Computed values

1. cubic LaMg(111) on cubic HfO2(111): r2SCAN+rVV10 smallest cross-interface atomic separation 2.02 Å, interface dipole (ID) -0.13 eV
2. NiAs-type RhTe(10-11) on monoclinic LuNbO4(010): r2SCAN+rVV10 smallest cross-interface atomic separation 2.14 Å, interface dipole (ID) 0.04 eV
3. rhombohedral LaAlO3(01-12) on trigonal Rb2PtC2(10-10): r2SCAN+rVV10 smallest cross-interface atomic separation 2.68 Å
4. orthorhombic perovskite SrRuO3(010) on orthorhombic BaTiO3(100): r2SCAN+rVV10 smallest cross-interface atomic separation 1.91 Å, interface dipole (ID) -2.86 eV
5. TaN(10-11) (P-6m2) on rhombohedral RbPrSe2(0001): r2SCAN+rVV10 smallest cross-interface atomic separation 3.75 Å, interface dipole (ID) 2.24 eV
6. I4/mmm Pt2Si(112) on P-4m2 Ga2AsP(100) [zincblende (110)]: r2SCAN+rVV10 smallest cross-interface atomic separation 2.34 Å, interface dipole (ID) 0.80 eV
7. trigonal Ni2In3(01-11) on cubic SrTiO3(110): r2SCAN+rVV10 smallest cross-interface atomic separation 1.94 Å, interface dipole (ID) 0.31 eV
8. α-W(110) on rhombohedral RbTmO2(0001): r2SCAN+rVV10 smallest cross-interface atomic separation 3.74 Å, interface dipole (ID) 3.47 eV
9. P63/mmc Tm(0001) on R-3c GaF3(0001): r2SCAN+rVV10 smallest cross-interface atomic separation 2.13 Å, interface dipole (ID) -2.64 eV
10. Fd-3m ZrW2(110) on R3m GeTe(11-20): r2SCAN+rVV10 smallest cross-interface atomic separation 2.47 Å, interface dipole (ID) -0.80 eV
11. Pmmn RuB2(110) on I4/mmm K2HgO2(001): r2SCAN+rVV10 smallest cross-interface atomic separation 3.18 Å, interface dipole (ID) 2.22 eV
12. CsCl-type SmRh(110) on sillenite Bi12GeO20(110): r2SCAN+rVV10 smallest cross-interface atomic separation 1.97 Å, interface dipole (ID) -0.50 eV